Calculated properties

TaPd<sub>6</sub>Cu<sub>5</sub>, (010)-oriented film, ~12 Å thick ({110} of the parent tetragonal lattice), outermost Cu replaced by Ni / PBEsol / work function: 4.98 eV
HfZrAsP (P-3m1), (11-20) surface, 5.5 Å film / r²SCAN / E<sub>surf</sub>: 1.73 J/m2
Sc<sub>2</sub>CuGe<sub>2</sub> (C2/m, #12) / r²SCAN / minimum interatomic distance: 2.375 Å
Sc<sub>2</sub>IrCo (Fm-3m, #225) / HISS / density of states N(E) averaged over approximately E<sub>F</sub> ± 0.4 eV: 0.315 states/eV per atom / spin polarisation near the Fermi level: -21.77 % / largest atomic spin magnetic moment: 1.592 μB
Ti4CP2N (P-3m1), (11-20) surface, 6.3 Å film / HSEsol (remark: doubtful: it includes the strain energy of another functional's geometry) / E<sub>surf</sub>: 2.48 J/m2
BeHg3S4 (I-42m), Cd substituting for Hg (site 1 of 2), 1 in 24 / HSE06 / theoretical maximum gap around the Fermi energy: 1.491 eV / theoretical E<sub>gap</sub> (HOMO-LUMO): 1.491 eV
TiAuAl (I4mm, #107), (100) facet, film thickness 8.8 Å / AM05 / work function: 3.58 eV
Ti3Cr2N5 (Immm) / MS-PBEl (remark: doubtful: it includes the strain energy of another functional's geometry) / formation energy per atom: -1.22 eV/atom